Relaxed structures from a DFT study of interstitial Li at the In core of the perfect 60° dislocation in InP (F-43m)

They can include metastable forms and reference structures, such as a clean host or a free molecule. Learned potentials proposed many of the starting structures, and made any amorphous part.

The defect in the dipole's cell (In288LiP288, charge +1), relaxed in r2SCAN:
577
Lattice="19.6787 -20.5315 -0.9592 23.5939 20.5315 0.4259 0 0 16.707" pbc="T T T"
In 19.039 -2.971 -0.072
In 26.371 -2.935 -0.126
In 24.075 -6.486 0.009
P 16.707 -3.885 0.039
P 23.951 -3.875 -0.043
P 21.679 -7.278 0.114
P 29.101 -7.196 0.127
P 31.571 -3.57 0.094
P 21.515 -17.535 0.212
In 23.973 -16.663 0.204
P 24.137 -14.092 0.223
In 26.583 -13.265 0.229
P 26.645 -10.669 0.188
In 21.767 -9.842 0.193
In 29.086 -9.817 0.215
In 16.902 -6.422 0.207
In 31.531 -6.227 0.191
P 11.42 -0.629 0.238
In 16.808 -16.683 0.271
P 16.946 -14.13 0.339
In 19.341 -13.251 0.263
P 19.37 -10.694 0.261
In 14.62 -9.849 0.399
P 14.549 -7.32 0.41
In 34.213 -2.888 0.413
P 12.242 -10.712 0.536
In 12.061 -3.082 0.456
In 9.825 -6.611 0.642
P 42.136 -0.467 0.586
In 37.475 0.438 0.619
P 35 -0.412 0.698
P 7.411 -7.327 0.767
P 9.802 -4.124 0.802
P 38.001 2.957 0.771
In 5.353 -2.933 0.932
In 33.448 4.068 0.941
In 35.857 7.305 0.891
P 33.44 6.572 1.003
P 6.033 -0.448 1.143
In 1.315 0.464 1.107
P 31.09 3.179 1.065
In 31.017 10.69 1.107
In 8.564 0.383 1.163
P 9.211 2.897 1.193
In 28.663 7.358 1.175
P 28.62 9.88 1.207
In 11.793 3.599 1.275
P 11.775 6.249 1.253
P 26.314 6.428 1.304
In 14.188 7.205 1.318
P 14.209 9.823 1.255
P 21.486 9.813 1.342
In 16.647 10.67 1.324
In 23.884 10.694 1.307
P 23.95 13.249 1.346
P 16.726 13.254 1.327
In 26.344 14.152 1.298
P 16.856 2.955 1.44
In 26.451 3.887 1.357
P 19.116 6.39 1.381
In 21.519 7.253 1.369
In 19.174 14.091 1.368
P 19.401 16.654 1.436
P 26.541 16.7 1.395
In 21.86 17.545 1.44
P 14.923 -0.559 1.462
P 24.111 2.964 1.47
In 19.26 3.826 1.47
In 17.258 0.406 1.629
P 22.163 -0.441 1.721
P 29.315 -0.42 1.721
In 24.529 0.438 1.716
P 20.264 -3.857 2.041
In 22.612 -2.953 1.999
In 31.426 0.857 2.023
Li 25.216 -4.684 2.078
P 27.648 -3.795 2.075
In 15.497 -3.005 2.109
In 30.138 -2.877 2.125
P 25.367 -7.23 2.183
In 20.48 -6.407 2.207
In 27.846 -6.411 2.211
In 20.356 -16.663 2.306
P 20.523 -14.102 2.346
In 22.94 -13.24 2.313
P 22.986 -10.666 2.289
P 30.281 -10.729 2.317
In 25.41 -9.848 2.271
P 18.107 -7.281 2.295
P 32.733 -7.164 2.304
P 17.936 -17.571 2.351
In 15.804 -13.237 2.438
In 18.185 -9.829 2.354
P 15.804 -10.698 2.475
In 13.359 -6.479 2.512
In 35.208 -6.391 2.453
P 13.22 -3.959 2.523
P 35.393 -3.812 2.506
In 11.05 -9.905 2.641
In 37.914 -2.992 2.57
P 11.014 -7.399 2.713
P 38.563 -0.486 2.7
In 41.017 0.431 2.68
In 34.053 0.686 2.827
In 6.285 -6.438 2.874
In 8.774 -3.171 2.919
In 36.951 3.923 2.872
P 6.372 -3.904 3.002
P 34.556 3.167 3.008
P 37.011 6.448 2.964
In 32.262 7.381 3.107
P 2.441 -0.429 3.192
In 4.911 0.461 3.226
In 29.923 4.056 3.165
P 29.871 6.561 3.25
P 32.219 9.891 3.179
P 9.524 -0.729 3.283
P 5.477 2.992 3.25
In 7.987 3.792 3.277
P 8.105 6.38 3.281
In 10.572 7.177 3.329
In 13.01 10.739 3.329
In 27.446 10.73 3.309
In 13.556 0.253 3.425
P 13.137 2.837 3.385
P 15.452 6.368 3.423
In 25.115 7.285 3.397
P 17.862 9.809 3.418
P 25.069 9.833 3.389
In 20.283 10.666 3.431
P 27.481 13.266 3.374
In 22.78 14.112 3.443
P 27.65 3.021 3.452
In 15.551 3.78 3.497
In 22.895 3.847 3.545
P 22.737 6.398 3.46
In 17.874 7.233 3.46
P 20.363 13.231 3.453
P 23.007 16.668 3.52
In 25.429 17.588 3.495
P 20.517 2.971 3.578
P 18.542 -0.457 3.761
P 25.767 -0.444 3.85
In 20.907 0.433 3.78
In 28.092 0.519 3.775
P 23.955 -3.851 4.116
In 19.04 -2.971 4.114
P 16.707 -3.885 4.217
In 26.387 -2.921 4.205
P 21.694 -7.268 4.305
P 29.101 -7.196 4.326
In 24.091 -6.453 4.324
P 31.573 -3.568 4.273
P 21.515 -17.535 4.389
In 16.808 -16.682 4.448
In 23.973 -16.662 4.381
P 24.137 -14.092 4.401
In 26.583 -13.265 4.403
In 19.343 -13.248 4.441
P 19.374 -10.69 4.439
P 26.644 -10.668 4.369
In 21.771 -9.833 4.383
In 29.085 -9.817 4.394
In 16.903 -6.422 4.384
In 31.532 -6.225 4.37
P 11.42 -0.629 4.415
P 16.948 -14.128 4.516
In 14.621 -9.848 4.576
P 14.549 -7.319 4.587
In 12.061 -3.082 4.634
In 34.216 -2.886 4.586
P 12.243 -10.71 4.713
In 9.825 -6.612 4.819
P 42.136 -0.467 4.763
In 37.475 0.439 4.796
P 7.411 -7.327 4.944
P 34.999 -0.411 4.875
P 38.001 2.958 4.947
P 9.802 -4.124 4.979
In 5.354 -2.933 5.109
In 33.451 4.071 5.119
In 35.859 7.306 5.068
P 31.093 3.186 5.243
P 33.442 6.575 5.18
P 6.034 -0.447 5.319
In 8.565 0.383 5.34
In 1.316 0.464 5.284
In 31.018 10.69 5.284
P 9.211 2.897 5.369
P 11.775 6.25 5.43
In 28.663 7.358 5.352
P 14.21 9.823 5.433
P 28.62 9.88 5.384
In 11.793 3.599 5.452
In 26.45 3.887 5.537
P 26.314 6.428 5.482
In 14.188 7.205 5.495
In 21.519 7.253 5.546
P 21.486 9.813 5.519
In 16.647 10.67 5.501
In 23.884 10.694 5.484
P 23.95 13.249 5.523
P 16.726 13.254 5.505
In 19.174 14.091 5.545
In 26.344 14.152 5.475
P 14.923 -0.559 5.639
P 16.857 2.954 5.617
P 24.109 2.969 5.648
In 19.261 3.826 5.649
P 19.116 6.389 5.558
P 19.401 16.654 5.613
P 26.542 16.7 5.572
In 21.86 17.545 5.616
In 17.259 0.405 5.808
P 22.169 -0.461 5.897
P 29.325 -0.415 5.898
In 24.526 0.446 5.906
P 20.283 -3.856 6.213
In 22.652 -2.979 6.203
In 31.427 0.868 6.206
P 27.699 -3.802 6.277
In 15.498 -3.005 6.287
In 30.141 -2.881 6.309
P 25.385 -7.257 6.387
In 20.476 -6.407 6.393
In 27.804 -6.385 6.392
P 17.935 -17.571 6.527
In 20.355 -16.664 6.483
P 20.522 -14.104 6.524
In 22.939 -13.242 6.491
P 22.99 -10.673 6.469
P 30.28 -10.729 6.495
In 18.186 -9.828 6.533
In 25.412 -9.837 6.457
P 18.104 -7.28 6.473
P 32.733 -7.163 6.482
In 15.805 -13.236 6.615
In 35.207 -6.39 6.63
P 15.805 -10.698 6.652
In 13.359 -6.478 6.689
P 13.221 -3.958 6.7
P 35.392 -3.811 6.683
In 37.913 -2.993 6.746
In 11.049 -9.905 6.818
P 11.014 -7.399 6.889
P 38.563 -0.486 6.877
In 41.017 0.431 6.857
In 34.053 0.687 7.008
In 36.952 3.923 7.049
In 6.285 -6.438 7.05
In 8.774 -3.171 7.096
P 37.013 6.449 7.141
P 6.373 -3.904 7.178
P 34.558 3.167 7.185
In 29.919 4.055 7.343
In 32.261 7.381 7.284
P 2.442 -0.429 7.369
In 4.911 0.461 7.403
P 5.477 2.992 7.427
P 29.87 6.561 7.427
P 32.219 9.891 7.356
P 9.524 -0.729 7.46
In 7.987 3.793 7.452
P 8.104 6.381 7.456
In 10.571 7.178 7.506
In 13.008 10.741 7.506
In 27.446 10.729 7.485
In 13.556 0.253 7.602
P 13.137 2.837 7.562
P 27.649 3.015 7.629
P 15.452 6.367 7.6
P 22.736 6.4 7.638
In 17.874 7.232 7.637
In 25.115 7.285 7.574
P 17.862 9.808 7.595
P 25.069 9.833 7.566
In 20.283 10.666 7.608
P 20.363 13.231 7.63
P 27.481 13.266 7.55
In 22.78 14.113 7.62
In 15.551 3.78 7.674
In 22.894 3.849 7.724
P 23.007 16.669 7.697
In 25.429 17.588 7.672
P 20.518 2.966 7.754
P 18.545 -0.46 7.937
In 28.082 0.508 7.948
P 25.765 -0.466 8.018
In 20.913 0.425 7.953
P 23.94 -3.85 8.294
In 19.051 -2.974 8.287
In 26.347 -2.979 8.316
P 16.714 -3.884 8.391
P 26.647 -10.678 8.547
P 21.711 -7.261 8.479
P 29.096 -7.192 8.493
In 24.112 -6.413 8.452
In 31.524 -6.225 8.547
P 31.583 -3.567 8.452
P 21.515 -17.536 8.565
In 16.809 -16.681 8.625
In 23.973 -16.664 8.558
P 24.138 -14.094 8.578
In 26.584 -13.268 8.582
In 19.344 -13.246 8.618
P 19.377 -10.688 8.616
In 21.774 -9.824 8.556
In 29.082 -9.811 8.57
In 16.902 -6.421 8.562
P 11.421 -0.629 8.592
P 16.949 -14.127 8.692
In 14.621 -9.848 8.753
P 14.548 -7.319 8.764
In 12.062 -3.081 8.811
In 34.214 -2.887 8.766
P 12.243 -10.71 8.89
P 42.136 -0.467 8.939
In 9.825 -6.611 8.996
In 37.476 0.439 8.973
P 7.41 -7.327 9.121
P 35.002 -0.412 9.053
P 38.002 2.958 9.124
P 9.803 -4.124 9.156
In 35.859 7.306 9.245
In 5.354 -2.933 9.286
In 33.451 4.071 9.295
P 31.093 3.184 9.418
P 33.442 6.575 9.356
P 6.034 -0.448 9.496
In 8.565 0.383 9.516
In 1.315 0.463 9.461
P 9.211 2.897 9.545
In 28.662 7.358 9.529
In 31.017 10.69 9.461
In 11.793 3.6 9.628
P 11.774 6.25 9.607
P 14.209 9.824 9.609
P 28.62 9.88 9.561
In 26.449 3.885 9.71
P 19.116 6.388 9.734
P 26.313 6.427 9.658
In 14.188 7.206 9.671
In 21.518 7.254 9.723
P 21.486 9.814 9.696
In 16.646 10.67 9.678
In 23.884 10.694 9.661
P 23.95 13.249 9.7
P 16.726 13.255 9.681
In 19.174 14.092 9.721
In 26.344 14.152 9.652
P 26.541 16.7 9.749
P 14.924 -0.559 9.816
P 16.857 2.953 9.794
P 24.109 2.964 9.822
In 19.262 3.823 9.823
P 19.401 16.654 9.79
In 21.86 17.545 9.793
In 17.261 0.403 9.982
P 22.165 -0.462 10.075
P 29.323 -0.417 10.071
In 24.525 0.436 10.067
P 20.283 -3.853 10.394
P 27.686 -3.806 10.424
In 22.658 -2.986 10.355
In 31.427 0.863 10.379
P 25.379 -7.25 10.54
In 15.502 -3.006 10.462
In 30.127 -2.888 10.475
P 22.991 -10.672 10.643
In 25.412 -9.829 10.624
P 18.107 -7.28 10.648
In 20.481 -6.405 10.558
In 27.8 -6.384 10.562
P 17.935 -17.571 10.704
In 20.355 -16.664 10.659
P 20.523 -14.104 10.7
In 22.939 -13.24 10.666
P 30.28 -10.728 10.67
In 18.186 -9.827 10.707
P 32.732 -7.163 10.657
In 15.805 -13.236 10.791
P 15.805 -10.698 10.829
In 35.206 -6.39 10.807
In 13.358 -6.478 10.865
P 13.224 -3.958 10.877
P 35.394 -3.811 10.86
In 37.913 -2.993 10.923
In 11.049 -9.905 10.994
In 41.017 0.431 11.034
P 11.013 -7.399 11.066
P 38.564 -0.486 11.054
In 6.285 -6.438 11.227
In 34.052 0.686 11.182
In 36.952 3.923 11.226
In 8.773 -3.17 11.273
P 37.012 6.449 11.318
P 6.372 -3.904 11.355
P 34.558 3.167 11.361
P 2.442 -0.43 11.546
In 29.92 4.053 11.518
In 32.261 7.381 11.461
P 32.219 9.891 11.533
P 9.523 -0.728 11.637
In 4.911 0.46 11.579
P 5.477 2.99 11.603
In 7.988 3.789 11.629
P 8.107 6.376 11.633
P 29.87 6.559 11.603
P 13.137 2.837 11.738
In 10.571 7.179 11.682
In 25.115 7.285 11.75
P 25.069 9.833 11.743
In 13.007 10.741 11.683
In 27.446 10.729 11.662
P 27.481 13.266 11.727
In 13.555 0.253 11.777
P 27.649 3.015 11.804
In 15.551 3.78 11.85
P 15.451 6.367 11.776
P 22.736 6.399 11.814
In 17.873 7.232 11.813
P 17.862 9.809 11.771
In 20.282 10.666 11.785
P 20.363 13.231 11.807
In 22.78 14.112 11.796
In 25.428 17.588 11.849
P 20.518 2.967 11.931
In 22.894 3.848 11.896
P 23.006 16.669 11.874
P 18.544 -0.459 12.115
In 20.911 0.426 12.125
In 28.081 0.506 12.118
P 25.764 -0.467 12.186
P 23.94 -3.851 12.47
In 19.05 -2.974 12.46
In 26.347 -2.982 12.462
P 21.709 -7.263 12.649
In 24.109 -6.415 12.602
P 16.713 -3.884 12.57
P 31.582 -3.568 12.621
P 21.515 -17.536 12.742
In 23.973 -16.664 12.734
P 26.648 -10.681 12.714
In 21.774 -9.826 12.726
In 29.082 -9.811 12.744
P 29.095 -7.193 12.665
In 16.9 -6.422 12.734
In 31.523 -6.225 12.721
In 16.808 -16.682 12.801
P 24.138 -14.095 12.753
In 26.585 -13.27 12.755
In 19.343 -13.247 12.793
P 19.377 -10.689 12.791
P 11.42 -0.629 12.768
P 16.948 -14.128 12.869
In 14.62 -9.848 12.928
P 14.547 -7.319 12.939
In 34.212 -2.888 12.94
In 12.061 -3.082 12.986
P 12.243 -10.711 13.066
P 42.136 -0.467 13.116
In 37.475 0.438 13.149
In 9.825 -6.611 13.173
P 35.001 -0.412 13.228
P 7.41 -7.327 13.298
P 9.802 -4.124 13.332
P 38.002 2.958 13.301
In 35.858 7.306 13.421
In 5.353 -2.933 13.463
In 33.451 4.07 13.471
P 33.441 6.575 13.533
In 1.315 0.463 13.637
P 31.092 3.185 13.595
In 31.017 10.69 13.638
P 6.033 -0.448 13.673
In 8.564 0.383 13.694
P 9.211 2.897 13.724
In 28.663 7.357 13.705
P 28.62 9.879 13.738
In 11.793 3.6 13.805
P 11.774 6.25 13.783
P 26.314 6.427 13.834
In 14.188 7.205 13.848
P 14.209 9.823 13.786
In 23.884 10.694 13.838
In 26.344 14.152 13.828
In 26.45 3.885 13.885
P 19.116 6.39 13.91
In 21.519 7.252 13.9
P 21.486 9.813 13.872
In 16.646 10.67 13.854
P 23.95 13.249 13.877
P 16.726 13.254 13.857
In 19.174 14.092 13.898
P 26.541 16.7 13.926
P 14.922 -0.559 13.992
P 16.856 2.955 13.97
P 24.109 2.968 13.997
In 19.26 3.826 13.998
P 19.4 16.654 13.967
In 21.86 17.545 13.97
P 29.323 -0.417 14.246
In 17.258 0.405 14.157
In 24.523 0.442 14.228
P 22.166 -0.461 14.255
In 22.651 -2.986 14.512
P 20.281 -3.856 14.576
P 27.695 -3.808 14.576
In 15.497 -3.006 14.637
In 30.136 -2.885 14.645
In 31.427 0.865 14.554
P 25.386 -7.267 14.686
In 20.47 -6.409 14.72
In 27.803 -6.386 14.733
In 20.355 -16.665 14.835
In 22.938 -13.244 14.84
P 22.989 -10.676 14.816
P 30.28 -10.729 14.845
In 25.413 -9.846 14.79
P 18.099 -7.282 14.823
P 32.732 -7.164 14.832
P 17.935 -17.572 14.881
P 20.521 -14.106 14.876
In 18.184 -9.829 14.881
In 15.804 -13.237 14.967
P 15.804 -10.699 15.005
In 13.359 -6.479 15.042
In 35.207 -6.39 14.983
P 35.39 -3.811 15.037
P 13.22 -3.959 15.053
In 37.912 -2.993 15.1
In 11.049 -9.906 15.171
P 11.014 -7.399 15.243
P 38.563 -0.486 15.23
In 41.017 0.431 15.21
In 6.285 -6.438 15.404
In 8.773 -3.171 15.449
In 34.053 0.685 15.358
In 36.951 3.923 15.402
P 6.372 -3.904 15.532
P 34.557 3.166 15.538
P 37.011 6.448 15.495
In 32.262 7.381 15.637
P 2.441 -0.429 15.723
In 29.921 4.055 15.695
P 32.219 9.891 15.71
P 9.523 -0.729 15.814
In 4.911 0.461 15.757
P 5.477 2.992 15.781
In 7.987 3.792 15.808
P 8.104 6.381 15.812
P 29.871 6.56 15.781
In 27.446 10.729 15.839
P 13.137 2.837 15.915
In 10.571 7.178 15.859
In 25.115 7.285 15.926
P 17.862 9.809 15.948
P 25.069 9.833 15.919
In 13.008 10.74 15.859
P 27.481 13.265 15.904
In 13.555 0.253 15.954
P 27.649 3.018 15.981
In 15.55 3.78 16.027
P 15.451 6.368 15.953
P 22.737 6.398 15.991
In 17.873 7.233 15.99
In 20.283 10.666 15.961
P 20.363 13.231 15.983
In 22.78 14.112 15.973
In 25.428 17.588 16.026
P 20.517 2.972 16.107
In 22.896 3.846 16.074
P 23.007 16.668 16.051
P 18.541 -0.456 16.291
In 20.905 0.434 16.297
In 28.088 0.513 16.292
P 25.76 -0.445 16.359
